Calculated properties

r2SCAN meta-GGA gives orthorhombic YSc2Sn [No. 63] a shear modulus of 42 GPa and a Young's modulus of 104 GPa. r2SCAN meta-GGA predicts that MnFeAl [Pmmm] has a bulk modulus of 117 GPa. r2SCAN meta-GGA predicts that a (010) slab of orthorhombic Mg4NiPb [No. 71] (no spin) has a work function of 3.62 eV. r2SCAN meta-GGA gives Cd24Zn7MnO32 [Cm] a bulk modulus of 115 GPa. r2SCAN meta-GGA predicts that a (01-1) slab of triclinic SmCuW2O8 [No. 2] has a surface energy of 0.57 J/m². r²SCAN+rVV10 predicts that a (0001) slab of rhombohedral PbSn2As2 [No. 166] has a surface energy of 0.47 J/m². r2SCAN meta-GGA gives a neutral missing sulfur atom (VS) in monoclinic NaAsS2 [No. 14] (S-rich) a formation energy of 1.22 eV. DD-RSH-CAM with spin-orbit coupling predicts that monoclinic RbCu3S2 [No. 12] has a calculated band gap of 2.07 eV.